Computed values

r²SCAN run on Heusler Rh2MnSn (space group Fm-3m), (221) surface finished: surface energy = 1.78 J m-2